Simulation summary

V4Se7S (P3m1), spins alternating (0001) planes by DFT (LDA) (remark: doubtful: it includes the strain energy of another functional's geometry) -> relative energy vs. FM start 2.62 meV per V atom
HfZrVTe6 (Cm), spins alternating (010) planes by r2SCAN+D3(BJ) (remark: doubtful) -> relative energy vs. FM start -16.86 meV per V atom
NbV2S2Se4 (P3m1), spins alternating (11-20) planes by rev-vdW-DF2 (remark: doubtful: the cells may differ in a second way, such as a distortion that only some of them made, so their differences needn't come from the stated change) -> relative energy vs. FM start 3.24 meV per V atom
VSn2S4Se2 (Cm), no spin by GAM (remark: doubtful: it includes the strain energy of another functional's geometry) -> relative energy vs. FM start 226.8 meV per V atom
V2SnO6 (P-31m), no spin by TM (remark: doubtful: it includes the strain energy of another functional's geometry) -> relative energy vs. FM start 128.1 meV per V atom
CsVSe2 (C2/c), spins alternating (010) planes by DFT (LDA) (remark: doubtful: it includes the strain energy of another functional's geometry) -> relative energy vs. FM start -1.74 meV per V atom